LDA + Kubo-Greenwood on PBEsol geometries gives random substitution of tantalum by iodine in Ta (Im3̄m) (3.0 per 100 lattice sites, atoms at rest, averaged over directions) a residual resistivity of 20.8 μΩ cm and a residual resistivity per defect concentration of 6.9 μΩ cm per % of sites. r2SCAN predicts that polar orthorhombic (Pca21) HfO2 with Ca on 6.25% of the cation sites and Nb on 12.5% of the cation sites (stress-free, one quasi-random Hf26Nb4Ca2O64 cell, single domain, axis 1 the long one and 3 along the polarization as counted from fluorite) (remark: not checked against measurements; linear only in small strains) has a piezoelectric constant d33 of -1.6 pm/V, a piezoelectric constant d31 of -5.3 pm/V, a piezoelectric constant d32 of -1.9 pm/V, a piezoelectric constant d15 of -2.4 pm/V, a piezoelectric constant d24 of 16.0 pm/V and a piezoelectric constant d33,f of a clamped film (along c) of -3.67 pm/V. r2SCAN with semicore states predicts that an O atom (bonded to 1 In, 1 Ga and 1 Zn at 1.82 to 2.08 Å) in amorphous In-Ga-Zn-O (In:Ga:Zn = 2:3:1) (defect-free, quenched sample 3) (remark: such values missed their lab check; a learned potential made the glass) has a quadrupole coupling C_Q of ¹⁷O of 4.50 MHz. ωB97X-D3(BJ) predicts that the product complex of the gas-phase ligand exchange Zr(N(CH3)2)4 + AlH3 → ZrH(N(CH3)2)3 + AlH2(N(CH3)2) (singlet) has a Zr-N distance (bond that the reaction breaks) of 2.32 Å, a Zr-N Mayer bond order (bond that the reaction breaks) of 0.44, a Al-H distance (bond that the reaction breaks) of 4.27 Å, a Al-H Mayer bond order (bond that the reaction breaks) of 0.00, a Zr-H distance (bond that the reaction forms) of 1.89 Å and a Zr-H Mayer bond order (bond that the reaction forms) of 0.96. r2SCAN+rVV10 predicts that a substrate-free ZrO₂ film with a thickness of 8 cation layers, cut parallel to the (101) plane of the polar Pca21 crystal (polar axis c, with 1 × (O added as a peroxide) on each face per 37 Å² cell) (remark: not checked against measurements; it may have no barrier to the lower form; only metastable) has a spacing between cation layers 1 and 2 (counted from the polarization's positive face) of 1.746 Å, a spacing between cation layers 2 and 3 (counted from the polarization's positive face) of 1.899 Å, a spacing between cation layers 3 and 4 (counted from the polarization's positive face) of 1.876 Å, a spacing between cation layers 4 and 5 (counted from the polarization's positive face) of 1.838 Å, a spacing between cation layers 5 and 6 (counted from the polarization's positive face) of 1.885 Å and a spacing between cation layers 6 and 7 (counted from the polarization's positive face) of 1.944 Å. HSE06 ΔSCF predicts that a Ga atom (bonded to 1 H at 1.67 Å and 3 N at 1.92 to 1.93 Å; bonded to the added H; 0.9 Å into the GaN from the interface at the Ga face (0001) of GaN) at an N vacancy with added H (charge 0; 0.9 Å into the GaN from the interface at the Ga face (0001) of GaN) in a stack of fully strained Al₀.₂₅Ga₀.₇₅N epilayer on GaN(0001) (remark: atoms' shifts narrowly missed their lab check; one small model of the interface; the alloy is an ordered stand-in) has a core-level Ga 2p binding-energy shift (relative to the same atom without the defect) of 0.33 eV. r2SCAN+rVV10//rev-vdW-DF2 predicts that the cleavage of CH₃NCHCCH₂* into CH₂CCHNCH₂* and H* on the Al/Cu-terminated (101) surface of θ-phase CuAl₂ (remark: not checked against measurements) has a reaction energy (each species adsorbed separately) of 0.74 eV. HSE06 gives As on B's site next to Be on B's site in cubic BAs (F-43m) (in its lowest form at each charge) (remark: not checked against measurements) a lowest principal value of the elastic dipole (positive if it expands the crystal) (charge -1, Fermi level at the valence band top) of 15.0 eV, a middle principal value of the elastic dipole (positive if it expands the crystal) (charge -1, Fermi level at the valence band top) of 23.2 eV and a highest principal value of the elastic dipole (positive if it expands the crystal) (charge -1, Fermi level at the valence band top) of 24.2 eV. LAK on r2SCAN geometries predicts that an O atom (bonded to 1 Ga and 2 Zn; 3.06 Å from the defect) at an O vacancy holding one H (charge -1; as H on metal; the missing O was bonded to 3 Ga and 1 Zn; nearest metals Ga at 1.6 Å, Ga at 1.7 Å, Ga at 2.3 Å, Zn at 2.6 Å and Ga at 3.4 Å) in amorphous Ga-Zn oxide (Ga:Zn = 5:1) (remark: such values missed their lab check; a learned potential made the glass; metals trap two of the electrons) has a quadrupole coupling C_Q of ¹⁷O of 4.56 MHz. r2SCAN+rVV10 gives the ligand transfer F* + In(CH3)3 → CH3* + InF(CH3)2, which hands CH3 to a top Al atom (originally bonded to 5 F) on α-AlF₃(011̄2) at the pentacoordinated surface site (1.92 nm² cell) a Bader charge of the reacting Al atom at the transition state of 2.61 e, a Bader charge of the reacting F atom at the transition state of -0.87 e, a Bader charge of the reacting In atom at the transition state of 1.47 e and a Bader charge of the reacting C atom at the transition state of -0.69 e. LAK on r2SCAN geometries predicts that an O atom (neighbours Zn at 1.88 Å (which has 4 O), Zn at 1.89 Å (4 O), Zn at 1.92 Å (3 O), Zn at 2.37 Å (4 O); 2.66 Å from the defect) at interstitial H (charge -1; as H on metal; nearest metals Zn at 1.7 Å, Zn at 1.7 Å, Zn at 3.1 Å, Zn at 3.1 Å and Zn at 3.3 Å) in amorphous In-Ga-Zn-O (In:Ga:Zn = 1:3:6) (remark: such values missed their lab check; a learned potential made the glass; usually not the lowest form at this charge) has a quadrupole coupling C_Q of ¹⁷O of 2.14 MHz and a field-gradient asymmetry η of 0.37. HISS predicts that a vacancy of N next to interstitial H in beta-Si3N4 (P63/m) (on the N site with 3 Si neighbours at a mean 1.74 Å, net spin 1 μB at charge -1 and 0 μB at charge -2, in a metastable form at charge -2) (remark: one charge is never the lowest (negative U); such values missed their lab check) has a vertical emission energy if radiative (electron capture at charge -1) of 0.79 eV, a vertical photoionization energy (electron release from charge -2) of 3.17 eV, a vertical emission energy if radiative (hole capture at charge -2) of 3.45 eV and a vertical photoionization energy (hole release from charge -1) of 5.83 eV. r2SCAN ΔSCF gives an N atom (bonded to 6 Ti at 2.07 to 2.15 Å; 3.0 Å from the defect's centre; 2.2 Å into the electrode from the electrode's other outer plane) at O on N's site (4.3 Å into the electrode from the electrode's outer plane) in a stack of a-ZrO₂ between two TiN(001) contacts (5.2 extra O/nm²) (remark: atoms' shifts narrowly missed their lab check; one small model of the interface) a core-level N 1s binding energy (from the Fermi level, calibrated to one measured line) of 397.22 eV and a core-level N 1s binding-energy shift (relative to the mean line inside the electrode without the defect) of -0.06 eV. optB88-vdW on rev-vdW-DF2 geometries gives an ordered monolayer of the phosphonic acid C18H39O3P (R-PO(OH)2 → RPO3H* + ½ H2, R = octadecyl) on adsorbate-free Pt(111) surface (remark: not checked against measurements; a small difference, which magnifies errors) a reaction energy per added molecule (on going from 3.75 to 4.28 per nm², negative if favourable) of -1.9 eV. r2SCAN gives interstitial H in amorphous Sn-Zn oxide (Sn:Zn = 1:2) (charge -1, with H bonded to Sn at 1.71 Å, Zn at 1.86 Å, and 2.40 Å from the nearest O) (remark: a learned potential made the glass; this method's wavenumbers just missed their lab check) a highest harmonic wavenumber of H of 1966 cm-1 and a Bader charge of H of -0.38 e. r2SCAN on HSE06 geometries predicts that Pt in an interstitial position (Ptᵢ) in alpha-GaN (charge +1, spin 1/2, about C1 symmetry, nucleus: N with 3 Ga at 1.90 to 2.05 Å and 1 Pt at 1.97 Å, 1.97 Å from the atom with the most spin) (remark: in a test radical the isotropic part was over 25% off the all-electron value) has an isotropic ¹⁴N hyperfine coupling a of 16.5 MHz and an axial ¹⁴N hyperfine coupling b (A∥ = a + 2b) of 12.4 MHz. optB88-vdW//rev-vdW-DF2 gives the reaction SiCl₄* → SiCl₃* + Cl* on Si-terminated CoSi₂(111) precovered with 1.3 iPr-amd per nm² (1.49 nm² cell, iPr-amd: N,N'-diisopropylacetamidinate) (remark: the same calculation in rev-vdW-DF2 missed its lab check on clean surfaces' barriers; the saddle is mainly another motion than the bond's breaking) an activation barrier from the adsorbed reactant of 0.99 eV and an energy of the transition state relative to the gas-phase reactant of 0.35 eV. DD-r2SCAN predicts that the Si self-interstitial (Siᵢ) in diamond cubic Si (Fd3̄m) (net spin 0 μB at charge 0 and 1 μB at charge -1) (remark: such barriers missed their lab check, and real ones can be far lower) has a Marcus capture barrier (electron capture at charge 0) of 0.01 eV. HSE06 gives Ru on Cd's site in zinc-blende CdTe (F-43m) (net spin 3 μB at charge +1 and 4 μB at charge 0, in a metastable form at charge +1) (remark: a lower electronic state was found; such barriers missed their lab check, and real ones can be far lower) a classical capture barrier from the configuration-coordinate curves (electron capture at charge +1) of 0.83 eV. HSE06 on r2SCAN geometries predicts that Ti interstitial in a-HfO₂ (charge +4, Fermi level at mid-gap, mean over cells' lowest sites) (remark: not checked against measurements; a learned potential made the glass) has a solution energy (against a free Ti atom) of -8.14 eV. harmonic transition-state theory on optB88-vdW//rev-vdW-DF2 predicts that the Mo(C₆H₆)₂* → Mo(C₆H₆)* + C₆H₆* step on Si-terminated tetragonal-phase MoSi₂(112) at an Cl pre-coverage of 6.1 nm⁻² (1.65 nm² cell) (remark: the same calculation in rev-vdW-DF2 missed its lab check on clean surfaces' barriers; the surface itself rearranges; includes a transfer of charge that depends on the cell, and is probably overstated; the barrier may be too high, as the path starts above the reactants' lowest state; the layer rearranges into a higher form than its reference, and a lower one may exist; the search may have missed a lower arrangement of the layer; may include a further rebuilding of the surface; only an estimate, as no saddle converged; may be too fast, as any rise to the separated fragments isn't counted) has a log10 of the forward rate constant in s⁻¹ (200 °C) of -14.3, a log10 of the forward rate constant in s⁻¹ (300 °C) of -9.6 and a log10 of the forward rate constant in s⁻¹ (400 °C) of -6.3. rev-vdW-DF2 gives the elementary step TiCl₄* → TiCl₃* + Cl* on Al₃Ti(110) (Al termination) with CH₃ pre-adsorbed at 7.1 per nm² (1.4 nm² cell) (remark: this method missed its lab check on clean surfaces' barriers; the layer has a lower arrangement that the search missed; the surface itself rearranges; the layer rearranges into a higher form than its reference, and a lower one may exist; the search may have missed a lower arrangement of the layer; the layer is metastable; getting through the layer probably has a higher barrier; only an estimate, as no saddle converged) an activation barrier from the adsorbed reactant of 0.22 eV and an energy of the transition state relative to the gas-phase reactant of -0.12 eV. HSE06+rVV10 on r2SCAN+rVV10 geometries gives one Sr atom on an unsupported 1H-MoS₂ monolayer in which a single Mo is replaced with Nb (remark: not checked against measurements) a barrier to pass through the sheet from where it lands of 9.09 eV. PBEsol ΔSCF on r2SCAN+rVV10 geometries gives a C atom (in C2H8N, which has no bond to the surface; bonded to 3 H and N; one of 2 alike) of reacted HNMe2 (turned into C2H8N (with H from the slab, with no bond to the surface)) on zb-ZnS(110) with one H₂S per outermost Zn, 1/3 dissociated into SH + H (coverage 0.82 per nm²) (remark: its lab check passed, but had no case like this; the surface is metastable, as it has a lower form; other products may be lower) a core-level C 1s binding energy (from the vacuum level of the adsorbate-free surface, calibrated to one measured line) of 291.48 eV.